Within rev-vdW-DF2, an adlayer of Al(CH3) on Al/Ru-terminated RuAl(110) (1.01 nm² cell) (remark: not checked against measurements) is found to have a mean reaction energy per adsorbate for forming the adlayer from Al(s), CH4(g) and H2(g), at 1.0 nm⁻² of -0.94 eV, a mean reaction energy per adsorbate for forming the adlayer from Al(s), CH4(g) and H2(g), at 6.9 nm⁻² of -1.25 eV, a mean reaction energy per adsorbate for forming the adlayer from Al(s), CH4(g) and H2(g), at 7.9 nm⁻² of -1.27 eV, a mean reaction energy per adsorbate for forming the adlayer from Al(s), CH4(g) and H2(g), at 8.9 nm⁻² of -1.02 eV and a mean reaction energy per adsorbate for forming the adlayer from Al(s), CH4(g) and H2(g), at 9.9 nm⁻² of -0.84 eV.